Computed values

crystal  symmetry  case  theory  result
HfSi5N8  R-3m  on the lattice of GeSi5N8  r2SCAN  static dielectric constant 17.6
Ga6As3PSb2  P1, #1  +3% equibiaxial strain in (001)  PBEsol  cell volume per atom 25.1 Å3/atom